When the reaction Ru(chd)(CO)3 → Ru(chd)(CO)2* + CO (Ru(chd)(CO)3 = tricarbonyl(1,3-cyclohexadiene)ruthenium) on amorphous SiO₂ with 4.1 OH/nm² (A = 1.45 nm² per cell) is calculated with optB88-vdW//r2SCAN+rVV10 (remark: r2SCAN+rVV10 missed its lab check on barriers; a lower path may exist; one patch of a glass that a learned potential made; the slab has a lower form), the Ea from the adsorbed state is 1.75 eV and the energy of the transition state with respect to the separated reactants is 0.58 eV.
When the reaction aniline → NHPh* + H* (by N-H scission, opening one of the surface's Si-Si bonds) on silicon (100)-(2×1) surface in which every dimer carries one NH₂ group and one hydrogen atom (NH₂ always on the same side of the row) (A = 1.18 nm² per cell) is calculated with optB88-vdW//r2SCAN+rVV10 (remark: r2SCAN+rVV10 missed its lab check on barriers; the saddle covers only part of the step), the Ea from the adsorbed state is 1.21 eV and the energy of the transition state with respect to the separated reactants is 0.45 eV.
When the etch step (*Ge)2SiF2 + HF(g) + H2O(g) → (*Ge)SiF3 + *GeH + H2O(g) (HF breaking the Si-Ge back bond, with H2O as the proton's relay; once the site has reacted with 1 HF) on Si₀.₅Ge₀.₅(100) (2×1) reconstruction with one H on each atom of the dimers (Si site with initial d(Si–F) = 1.60, 1.60 Å and d(Si–Ge) = 2.37, 2.37 Å, 1.22 nm² supercell) is calculated with RPBE//r2SCAN+rVV10 (remark: r2SCAN+rVV10 missed its lab check on barriers; a higher saddle may lie on the way; one random arrangement of the alloy; the saddle covers only a later part of the step), the intrinsic activation energy (relative to the adsorbed reactant) is 1.19 eV and the ETS − E_separated reactants is 1.08 eV.